Simulation summary

transition-state theory on r²SCAN+rVV10 predicts that one N2 molecule in amorphous ZrO2 (at one cell's bottleneck, in a ring of 6 Zr and 6 O atoms, centred 1.32 Å from the nearest atom of the undisturbed glass, closest contact N to O 2.09 Å) (remark: not checked against measurements; a learned potential made the glass; bonds of the glass change; for the intact gas, which may also react with the glass; a lower path may be missing; uncertain by an order of magnitude or more; a real film may be far more permeable) has a log10(P in mol/m/s/Pa) for the given cell, dilute-gas regime, 25 °C of -107.2, a log10(P in mol/m/s/Pa) for the given cell, dilute-gas regime, 200 °C of -73.5 and a log10(P in mol/m/s/Pa) for the given cell, dilute-gas regime, 400 °C of -56.4.
optB88-vdW//rev-vdW-DF2 predicts that the reaction MoH2Cp2* → MoH2(cyclo[CCHCHCHCH])(Cp)* + H* on Si-terminated hexagonal MoSi2(10-11) (remark: this method puts whole depositions too far uphill) has a ΔrE for separately adsorbed species of -1.26 eV.
r²SCAN+rVV10 gives the reaction Si-C + H2O → Si-OH + H-C of one molecule with one Si-C bond in non-crystalline SiC hydrogenated to 42 at.% H (cell formula Si40C44H60) (3 typical bonds, averaged) (remark: barely checked against measurements; the glass is a bond-switching model; probably about 0.2 eV too low, to judge by coupled cluster on molecules) a transition state energy ETS (referenced to the free gas and pristine glass) of 2.54 eV and an activation energy relative to the molecule's lowest-energy state next to the bond of 2.88 eV.
transition-state theory on r²SCAN+rVV10 gives the reaction Si-O + HCl → Si-Cl + H-O of one molecule with one Si-O bond in carbon-doped oxide (SiCOH) with two CH3 for every three Si (amorphous Si27C18O45H54 model) (one typical bond, r = 1.62 Å, θ(Si–O–Si) = 145°, nearest neighbors of attacked Si: 4 O, of leaving O: 2 Si) (remark: not checked against measurements; the glass is a bond-switching model; rough, as the saddle's unstable mode wasn't resolved; no tunnelling or back reaction) a pre-exponential factor including the ZPE term at 900 °C (log10 of the value in s⁻¹) of 11.2.
DFT-HSE06 predicts that F on O's site in amorphous In-Ga oxide (In:Ga = 3:1) (mean over sites, Fermi level at the conduction band minimum, against ½F2 and ½O2) (remark: a learned potential made the glass; not checked against measurements; some sites trap no further electrons) has an energy of formation for charge state +1 of -1.11 eV.
PBEsol + Landauer transport gives the fcc Cu Σ13 (510)[001] symmetric tilt GB with Mn at the boundary (substitutional (Cu replaced), solute loading 3.07 atoms per nm²) (remark: the same calculation in r2SCAN missed its lab check on pure metals' clean boundaries; what a magnetic solute adds depends strongly on the functional; may not be converged) a change in specific resistance relative to the clean grain boundary of 0.058 fΩ m², a resistance–area product (RA) of 0.169 fΩ m², a mean electron reflectance of 16.1 % and a specific Landauer conductance (per unit area) of 0.9505 ×10¹⁵ S/m².
rev-vdW-DF2 gives MoOI2(a) → MoOI(a) + I(a) on the Mo(110) facet (remark: this method puts whole depositions too far uphill) a ΔrE for separately adsorbed species of -0.49 eV.
PBE0-D3(BJ)//ωB97X-D3(BJ) gives the dissociation of gaseous GeH2(C2H4) into GeH2 and C2H4 (remark: not checked against measurements) a bond dissociation energy at 0 K of 0.92 eV.